First-principles data

When the (1 1 0) face of tetragonal Fe4Co5 intermetallic (I4/mmm) (slab: large) is calculated with RPBE, the oxygen adsorption energy calculated with the RPBE functional is -0.357 eV.